According to DFT-r2SCAN, tetragonal ordered PbS₀.₅Te₀.₅ in P4/nmm (pressurized to 1.5 GPa) has an a-axis lattice constant of 4.408 angstrom, a cell length c of 12.38 angstrom, a theoretical density of 7.927 g/cm^3, an average nearest-neighbour interatomic distance of 2.972 angstrom, a minimum first-shell coordination distance d_min of S of 2.912 angstrom and a longest S bond length in the first coordination shell of 3.117 angstrom.
According to DFT-PBEsol, trigonal Al1 Cu2 O4 Sc1 in P3̄m1 has a G_Hill of 56.46 GPa, a Young's modulus (Voigt–Reuss–Hill average) of 151.5 GPa, an elastic modulus C11 of 230.8 GPa, an elastic modulus C13 of 108.0 GPa and an elastic modulus C33 of 476.5 GPa.
According to DFT-r2SCAN, β-Si3N4 in P63/m has a G_Hill of 131.4 GPa, a Young's modulus (Voigt–Reuss–Hill average) of 336.4 GPa, an elastic modulus C11 of 438.3 GPa, an elastic modulus C12 of 197.8 GPa and an elastic modulus C13 of 113.5 GPa. In the lab, Si3N4 (P63/m) shows a shear modulus of 120 GPa (β, ceramic, sintered with 2 wt% Al2O3 and 6 wt% Y2O3, over 99.5% dense), a Young's modulus of 310 GPa (β, ceramic, isotropic polycrystal), a C11 of 433 GPa (β, single crystal), a C12 of 195 GPa (β, single crystal) and a C13 of 127 GPa (β, single crystal).
According to DFT-r2SCAN, orthorhombic Nb1 O8 Ti2 W1 in Immm (uniaxial strain ε = +4.5% along [100]) has a D(E) averaged from about 0.4 eV below to about 0.4 eV above EF of 0.612 states/eV per atom, a strain energy of 17.48 meV atom⁻¹ and a tension-positive uniaxial stress of 11.25 GPa.
According to HSE03, an atomically thin sheet of Bi2 S1 Se1 Te1 (biaxial in-plane strain ε = +1.5%) (remark: doubtful) has an electron affinity (EA) of 4.73 eV.
At the GFN1-xTB (tight binding) level, monoclinic ordered WS₀.₂₅Se₁.₇₅ in Pm (-1% isotropic strain within the (001) plane) shows a V/N of 18.3 Å³/atom.
According to DFT-r2SCAN, orthorhombic ordered In₀.₇₅Ga₀.₂₅ in Cmmm (-3% isotropic strain within the (100) plane) has a strain along the (100) plane normal of 4.759 %.
According to DFT-r2SCAN, hexagonal Mo2 Nb1 Se8 W1 in P6̄m2 (remark: doubtful: it includes the strain energy of another functional's geometry) has a heat of formation of -0.75 eV atom⁻¹.